PBEsol predicts that cubic perovskite lanthanum aluminum oxide ((001)-plane biaxial strain: +0.8%) has an E(ε) − E(0) of 1.518 meV/atom and an average in-plane stress (σ$_{xx}$ + σ$_{yy}$)/2 (tensile > 0) of 3.074 GPa. PBEsol predicts that TaNb3As2P2 (Cm) (+2.25% biaxial strain in the (010) plane) has an E(ε) − E(0) of 13.55 meV/atom and an average in-plane stress (σ$_{xx}$ + σ$_{yy}$)/2 (tensile > 0) of 6.216 GPa. PBEsol predicts that tetragonal Mo$_4$Cr$_2$NbHf (No. 123) (under uniaxial strain of +1% in the [001] direction) has an E(ε) − E(0) of 1.343 meV/atom and a uniaxial tensile stress (negative in compression) of 2.997 GPa. PET-MAD-S 1.6 (machine-learned potential) predicts that 10H-ZnS (P63mc) (-2% uniaxial strain along [1-100]) has an E(ε) − E(0) of 2.313 meV/atom and a uniaxial tensile stress (negative in compression) of -1.865 GPa. GFN1-xTB (tight binding) gives HfTi4C2N3 (R3m) (+0.5% biaxial strain in the (0001) plane) an E(ε) − E(0) of 0.876 meV/atom and an average in-plane stress (σ$_{xx}$ + σ$_{yy}$)/2 (tensile > 0) of 2.156 GPa. PBEsol predicts that Nb2O5 (Pbam) (+1% uniaxial strain along [010], other dimensions held) has an E(ε) − E(0) of 0.294 meV/atom and a uniaxial tensile stress (negative in compression) of 0.596 GPa. MACE-MPA-0 (machine-learned potential) gives tetragonal CoMnSrAs$_2$ (No. 119) ((001)-plane biaxial strain: -1.6%) an E(ε) − E(0) of 2.270 meV/atom and an average in-plane stress (σ$_{xx}$ + σ$_{yy}$)/2 (tensile > 0) of -1.079 GPa. MACE-MPA-0+D3(BJ) (machine-learned potential) predicts that MgSn3Zn2O6 (Pm) (-0.5% biaxial strain in the (001) plane) has an E(ε) − E(0) of 0.243 meV/atom and an average in-plane stress (σ$_{xx}$ + σ$_{yy}$)/2 (tensile > 0) of -0.514 GPa. PET-MAD-S 1.6+D3(BJ) (machine-learned potential) predicts that Bi3SbTe6 (R3m) (-2% biaxial strain in the (0001) plane) has an E(ε) − E(0) of 4.886 meV/atom and an average in-plane stress (σ$_{xx}$ + σ$_{yy}$)/2 (tensile > 0) of -1.183 GPa. PBEsol gives monoclinic Ge$_9$SnSi$_2$ (No. 8) (under uniaxial strain of +3% in the [010] direction) an E(ε) − E(0) of 7.515 meV/atom and a uniaxial tensile stress (negative in compression) of 3.415 GPa. RPBE predicts that orthorhombic GaLiAsCl (No. 24) (biaxially strained by +2% in the (010) plane, cell otherwise fixed) has an E(ε) − E(0) of 2.743 meV/atom and an average in-plane stress (σ$_{xx}$ + σ$_{yy}$)/2 (tensile > 0) of 0.791 GPa. rev-vdW-DF2 gives monoclinic ZrBr$_4$ (zirconium(IV) bromide) (No. 13) (biaxially strained by +3% in the (001) plane, cell otherwise fixed) an E(ε) − E(0) of 3.304 meV/atom and an average in-plane stress (σ$_{xx}$ + σ$_{yy}$)/2 (tensile > 0) of 0.541 GPa. SevenNet-l3i5 (machine-learned potential) gives tetragonal CoLa$_2$O$_4$ (No. 139) (biaxially strained by +2% in the (001) plane, cell otherwise fixed) an E(ε) − E(0) of 8.751 meV/atom and an average in-plane stress (σ$_{xx}$ + σ$_{yy}$)/2 (tensile > 0) of 4.913 GPa. PET-OMat-S+D3(BJ) (machine-learned potential) gives a freestanding sheet of PtZrS$_4$ (uniaxial ε = -0.8% along the shortest lattice translation) an E(ε) − E(0) of 0.640 meV/atom and a σ$_{2D}$ (uniaxial, tensile positive) of -0.722 N/m. PET-MAD-S 1.6 (machine-learned potential) gives Zn2SeTe (P-4m2) (-0.5% biaxial strain in the (100) plane) an E(ε) − E(0) of 0.427 meV/atom and an average in-plane stress (σ$_{xx}$ + σ$_{yy}$)/2 (tensile > 0) of -0.534 GPa. Tersoff (force field) gives rhombohedral Ge$_5$Si$_9$ (No. 160) ((0001)-plane biaxial strain: -3%) an E(ε) − E(0) of 25.08 meV/atom and an average in-plane stress (σ$_{xx}$ + σ$_{yy}$)/2 (tensile > 0) of -6.624 GPa. PBE predicts that trigonal ordered Ga$_{0.5}$Al$_{0.5}$Sb (No. 156) ((11$\bar{2}$0)-plane biaxial strain: -3%) has an E(ε) − E(0) of 17.61 meV/atom and an average in-plane stress (σ$_{xx}$ + σ$_{yy}$)/2 (tensile > 0) of -3.109 GPa. PET-OMat-S+D3(BJ) (machine-learned potential) gives monoclinic ordered InSe$_{0.25}$S$_{0.75}$ (No. 6) (sheared by +1.2% between the [001] and [010] axes) an E(ε) − E(0) of 0.186 meV/atom and a shear stress component of 0.188 GPa. PBEsol gives Ba2ZrSnO6 (P4/mmm) (-0.5% uniaxial strain along [100]) an E(ε) − E(0) of 0.357 meV/atom and a uniaxial tensile stress (negative in compression) of -1.363 GPa. optB88-vdW predicts that rhombohedral Bi$_2$S$_3$ (bismuth trisulfide) (No. 166) ((0001)-plane biaxial strain: +1.5%) has an E(ε) − E(0) of 3.440 meV/atom and an average in-plane stress (σ$_{xx}$ + σ$_{yy}$)/2 (tensile > 0) of 1.344 GPa. rigid-ion Morse (force field) gives SrCaTiO4 (I4mm) (-1% biaxial strain in the (001) plane) an E(ε) − E(0) of 1.767 meV/atom and an average in-plane stress (σ$_{xx}$ + σ$_{yy}$)/2 (tensile > 0) of -2.204 GPa. PBEsol predicts that monoclinic ordered Zn$_{1.5}$Cd$_{0.5}$SnO$_4$ (No. 6) (under uniaxial strain of -3.6% in the [001] direction) has an E(ε) − E(0) of 6.249 meV/atom and a uniaxial tensile stress (negative in compression) of -4.608 GPa. PET-OMat-S (machine-learned potential) gives wurtzite indium mononitride (under uniaxial strain of +0.75% in the [1$\bar{1}$00] direction) an E(ε) − E(0) of 0.422 meV/atom and a uniaxial tensile stress (negative in compression) of 1.119 GPa. SevenNet-0 (machine-learned potential) predicts that tetragonal ordered Hf$_{0.5}$Ti$_{0.5}$O$_2$ (No. 119) ((100)-plane biaxial strain: -2%) has an E(ε) − E(0) of 10.24 meV/atom and an average in-plane stress (σ$_{xx}$ + σ$_{yy}$)/2 (tensile > 0) of -6.466 GPa.